Simulation summary

crystal & space group & theory & magnetic moment per atom [μB per atom] \\
\hline
tetragonal AlNiPt2 & P4/mmm & GGA-PBEsol & 0.1 \\
cubic CrRu2Ga & Fm-3m & SCAN & 0.3 \\